| Formula | Space group | Theory | Remark | Mixing enthalpy with respect to I4/mmm SrPd2Ge2 and I4/mmm SrAu2Ge2 [meV atom⁻¹] |
|---|---|---|---|---|
| Sr2PdAu3Ge4 | C222 | vdW-DF-cx | doubtful: it includes the strain energy of another functional's geometry | -2.457 |